Calculations on p-type carriers in Ca2Ta2O7 (C2/m) with HSE06 + spin-orbit coupling yield a peak relaxation-time-normalized power factor at room temperature of 14 ×10¹⁰ W/(m K² s), a peak relaxation-time-normalized power factor at 600 K of 22 ×10¹⁰ W/(m K² s) and a peak relaxation-time-normalized power factor at 900 K of 24 ×10¹⁰ W/(m K² s). Calculations on p-type carriers in GaTe (R-3m) with r2SCAN + spin-orbit coupling (remark: The undoped crystal's own electrons and holes change the coefficient by 10 μV/K or more up to 10¹⁸ per cm³ at 600 K and up to 10¹⁹ at 900 K, and the second set's often at heavier doping and lower temperature too. Those values, of which some even have their sign reversed, hang on the gap, and on giving electrons and holes the same relaxation time. r2SCAN usually makes a gap too narrow. HSE06 gives these bands a gap of 0.70 eV) yield a peak relaxation-time-normalized power factor at room temperature of 2.9 ×10¹⁰ W/(m K² s), a peak relaxation-time-normalized power factor at 600 K of 8.0 ×10¹⁰ W/(m K² s) and a peak relaxation-time-normalized power factor at 900 K of 14 ×10¹⁰ W/(m K² s). With r2SCAN + spin-orbit coupling, we obtain for electrons in TeS2 (C2) (remark: The undoped crystal's own electrons and holes change the coefficient by 10 μV/K or more up to 10¹⁸ per cm³ at 900 K, and the second set's often at heavier doping and lower temperature too. Those values hang on the gap, and on giving electrons and holes the same relaxation time. r2SCAN usually makes a gap too narrow. HSE06 gives these bands a gap of 1.77 eV) a peak τ-scaled power factor σS²/τ at room temperature under the constraint abs(S) ≥ 100 μV K⁻¹ of 7.0 ×10¹⁰ W/(m K² s). Calculations on holes in Ca2Ge (Pnma) with r2SCAN + spin-orbit coupling (remark: The undoped crystal's own electrons and holes change the coefficient by 10 μV/K or more up to 10¹⁸ per cm³ at 600 K and up to 10¹⁹ at 900 K, and the second set's often at heavier doping and lower temperature too. Those values, of which some even have their sign reversed, hang on the gap, and on giving electrons and holes the same relaxation time. r2SCAN usually makes a gap too narrow. HSE06 gives these bands a gap of 0.74 eV) yield a peak relaxation-time-normalized power factor at room temperature of 5.4 ×10¹⁰ W/(m K² s), a peak relaxation-time-normalized power factor at 600 K of 12 ×10¹⁰ W/(m K² s) and a peak relaxation-time-normalized power factor at 900 K of 17 ×10¹⁰ W/(m K² s). With HSE06 + spin-orbit coupling, we obtain for p-type carriers in ABW-type LiZnPO4·H2O (remark: The holes are so heavy that they may hop rather than move in bands, which the calculation assumes) a peak relaxation-time-normalized power factor at room temperature of 6.4 ×10¹⁰ W/(m K² s), a peak relaxation-time-normalized power factor at 600 K of 6.1 ×10¹⁰ W/(m K² s) and a peak relaxation-time-normalized power factor at 900 K of 6.2 ×10¹⁰ W/(m K² s). With r2SCAN + spin-orbit coupling, we obtain for electrons in SrGa2O(BO3)2 (R32) a peak relaxation-time-normalized power factor at room temperature of 3.1 ×10¹⁰ W/(m K² s), a peak relaxation-time-normalized power factor at 600 K of 8.6 ×10¹⁰ W/(m K² s) and a peak relaxation-time-normalized power factor at 900 K of 15 ×10¹⁰ W/(m K² s). With r2SCAN + spin-orbit coupling, we obtain for p-type carriers in CaIn2O4 (Pnma) a peak relaxation-time-normalized power factor at room temperature of 22 ×10¹⁰ W/(m K² s), a peak relaxation-time-normalized power factor at 600 K of 29 ×10¹⁰ W/(m K² s) and a peak relaxation-time-normalized power factor at 900 K of 29 ×10¹⁰ W/(m K² s). Calculations on p-type carriers in Y2Si(PO4)2(P2O7) (P21212) with HSE06 + spin-orbit coupling yield a peak relaxation-time-normalized power factor at room temperature of 6.8 ×10¹⁰ W/(m K² s), a peak relaxation-time-normalized power factor at 600 K of 11 ×10¹⁰ W/(m K² s) and a peak relaxation-time-normalized power factor at 900 K of 12 ×10¹⁰ W/(m K² s). With HSE06 + spin-orbit coupling, we obtain for electron carriers in LaAsP4 (P21/m) a peak relaxation-time-normalized power factor at room temperature of 3.0 ×10¹⁰ W/(m K² s), a peak relaxation-time-normalized power factor at 600 K of 10 ×10¹⁰ W/(m K² s) and a peak relaxation-time-normalized power factor at 900 K of 20 ×10¹⁰ W/(m K² s). With r2SCAN + spin-orbit coupling, we obtain for holes in Ca2AlNbO6 (P21/c) a peak relaxation-time-normalized power factor at room temperature of 27 ×10¹⁰ W/(m K² s), a peak relaxation-time-normalized power factor at 600 K of 38 ×10¹⁰ W/(m K² s) and a peak relaxation-time-normalized power factor at 900 K of 41 ×10¹⁰ W/(m K² s). With r2SCAN + spin-orbit coupling, we obtain for p-type carriers in La2Ti2O7 pyrochlore a peak relaxation-time-normalized power factor at room temperature of 29 ×10¹⁰ W/(m K² s), a peak relaxation-time-normalized power factor at 600 K of 40 ×10¹⁰ W/(m K² s) and a peak relaxation-time-normalized power factor at 900 K of 39 ×10¹⁰ W/(m K² s). Calculations on electron carriers in cubic Cu3N with HSE06 + spin-orbit coupling yield a peak relaxation-time-normalized power factor at room temperature of 11 ×10¹⁰ W/(m K² s), a peak relaxation-time-normalized power factor at 600 K of 30 ×10¹⁰ W/(m K² s) and a peak relaxation-time-normalized power factor at 900 K of 54 ×10¹⁰ W/(m K² s).